Computed values

r²SCAN gives C on Ge's site next to interstitial O in diamond-cubic Ge in Fd-3m (at the measured lattice, charge 0) (remark: such values missed their lab check; one k-point can split like atoms by about 0.3 eV) an initial-state Ge 2p core-level binding-energy shift relative to the perfect crystal (single atom 3.5 Å from the defect center, lower value of the 2 inequivalent sites at that distance) of -0.02 eV, an initial-state ΔEB(Ge 2p) w.r.t. perfect crystal (one atom at r = 3.5 Å from defect center, higher-valued of 2 site types at this r) of 0.09 eV, an average change in germanium 2p binding energy from its perfect-crystal value for 2 atoms 3.9 Å from the defect center (initial-state approximation) of -0.21 eV, an average change in germanium 2p binding energy from its perfect-crystal value for 2 atoms 4.6 Å from the defect center (initial-state approximation) of 0.02 eV, an initial-state shift in Ge 2p core-electron binding energy (ΔCEBE) from its perfect-crystal value, for a single atom 5.1 Å from the defect center of -0.06 eV and an average change in germanium 2p binding energy from its perfect-crystal value for 2 atoms 6.1 Å from the defect center (initial-state approximation) of -0.11 eV.

r²SCAN predicts that silicon-site yttrium in zinc-blende SiGe in #216 (chemically ordered alloy, defect charge +1) (remark: such values missed their lab check; one k-point can split like atoms by about 0.3 eV) has an initial-state shift in Ge 2p core-electron binding energy (ΔCEBE) from its perfect-crystal value, for a single atom 4.4 Å from the defect center of 0.25 eV.